{"formula": "amorphous InGaZnO4 of low density (5.24 g/cm³)", "case": "O atom (bonded to 2 In and 2 Zn; 3.76 Å from the defect) at interstitial H (charge +1; as a hydroxyl; nearest metals Zn at 2.5 Å, Zn at 2.6 Å, Zn at 2.6 Å, In at 2.7 Å and In at 3.2 Å)", "xc": "HSE06 on r2SCAN geometries", "remark": "such values missed their lab check; a learned potential made the glass; includes a lasting rearrangement of the glass", "¹⁷O quadrupole coupling C_Q (eQV_zz/h) [MHz]": 2.74}